Simulation summary

Crystal & Space group & Method & Formation enthalpy [eV per atom] \\
\hline
In$_{2}$ZrSe$_{3}$ & P2$_{1}$/m, no. 11 & DFT-r2SCAN & -0.98 \\